Calculations on an Au(Ni) center in BaCaNi2Si2 (P4mm) (substitution level 1/8) with r²SCAN+SOC yield a DOS within ~0.4 eV of EF of 0.645 states/eV per atom.
With GAM, we obtain for TaW3S5Se3 (P1) a DOS within ~0.4 eV of EF of 0.269 states/eV per atom.
Calculations on a neutral In-on-Ir antisite (14-fold site) in Ir3RhIn4 (I4/mmm) (32-atom cell) with DFT-HSE06 yield a DOS within ~0.4 eV of EF of 0.403 states/eV per atom.
With mBEEF, we obtain for SrRuPb2O6 (P21/c) a DOS within ~0.4 eV of EF of 0.213 states/eV per atom, a spin polarisation in the vicinity of the Fermi level of 66.28 % and a largest single-site spin moment (m_max) of 1.604 Bohr magnetons.
With DFT-PBEsol, we obtain for Hf substituting for Ta in Ta2NbIn2Se6 (C2) (1 in 6) a DOS within ~0.4 eV of EF of 0.355 states/eV per atom.
Calculations on Gd3Ag3Si2Ge (P-62m) with DFT-r2SCAN yield a DOS within ~0.4 eV of EF of 0.192 states/eV per atom, a spin polarisation in the vicinity of the Fermi level of 4.01 %, a G_VRH of 53.17 GPa, a Young's modulus (Voigt–Reuss–Hill average) of 133.0 GPa, a single-crystal elastic constant C11 of 145.5 GPa and a single-crystal elastic constant C12 of 47.17 GPa.
With DFT-PBEsol, we obtain for an O(N) center (next to 2 Hf, 2 Ti and 2 Zr) in HfZr2TiN2 (Amm2) (substitution level 1/8) a DOS within ~0.4 eV of EF of 0.514 states/eV per atom.
With optB88-vdW, we obtain for a Sb(Rh) center in L12 TaRh3 (Pm-3m) (substitution level 1/24) a DOS within ~0.4 eV of EF of 0.543 states/eV per atom.
With OFR2, we obtain for Y3AgIn3Ge2 (P31m) a DOS within ~0.4 eV of EF of 0.457 states/eV per atom.
With DFT-PBEsol, we obtain for an In(Ga)⁰ center in In3GaP2Sb2 (R3m) (32 atoms/cell) a DOS within ~0.4 eV of EF of 0.052 states/eV per atom.
With DFT-HSE06, we obtain for a neutral Ti-on-Mo antisite (site 1 of 5) in Ti2VMo5N4 (Pmm2) (24-atom cell) a DOS within ~0.4 eV of EF of 0.383 states/eV per atom.
With optB88-vdW, we obtain for a S(Se)⁰ center in Ta2ReS5Se (Cm) (36 atoms/cell) a DOS within ~0.4 eV of EF of 0.407 states/eV per atom.
With MS2, we obtain for BaGaGeSb3 (P21/m) a DOS within ~0.4 eV of EF of 0.199 states/eV per atom.
With DFT-HSE06, we obtain for Ca2Au4InAl3 (P-4m2) a DOS within ~0.4 eV of EF of 0.342 states/eV per atom.
Calculations on an As(i)⁰ center in Sr5Si2As (I4/mcm) (32 atoms/cell) with DFT-HSE06 yield a DOS within ~0.4 eV of EF of 0.172 states/eV per atom.
Calculations on a neutral Ti vacancy (site 1 of 2) in Ti4TaNb3C8 (C2/m) (48-atom cell) with r²SCAN-L yield a DOS within ~0.4 eV of EF of 0.278 states/eV per atom.
With DFT-r2SCAN, we obtain for Pt substituting for Pd in SrPdAuGa2 (Cmme) (1 in 6) a DOS within ~0.4 eV of EF of 0.463 states/eV per atom.
With DFT-PBEsol, we obtain for Ru3IrCu2Al6 (P4/mmm) a DOS within ~0.4 eV of EF of 0.480 states/eV per atom.
With DFT-r2SCAN, we obtain for Ge3BiGaTe6 (Cm) a DOS within ~0.4 eV of EF of 0.298 states/eV per atom.
With r²SCAN+SOC, we obtain for Nb5SiAs2 (I4/mcm) a DOS within ~0.4 eV of EF of 0.512 states/eV per atom.
With DFT-HSE06, we obtain for a V(Ni)⁰ center in MgScNi4 (F-43m) (24 atoms/cell) a DOS within ~0.4 eV of EF of 0.514 states/eV per atom.
With DFT-r2SCAN, we obtain for Ti6SnPb (Amm2) a DOS within ~0.4 eV of EF of 1.075 states/eV per atom and a formation energy referenced to the Cmcm phases of Ti3Sn and Ti3Pb of 1.607 meV/atom.
With DFT-r2SCAN, we obtain for Pb substituting for In (site 2 of 2) in Mg5In4Ga (P4/mmm) (1 in 16) (remark: doubtful) a DOS within ~0.4 eV of EF of 0.342 states/eV per atom.
Calculations on a V(Au)⁰ center (site 3 of 3) in TaAu5 (P4/mmm) (24 atoms/cell) with DFT-HSE06 yield a DOS within ~0.4 eV of EF of 0.393 states/eV per atom.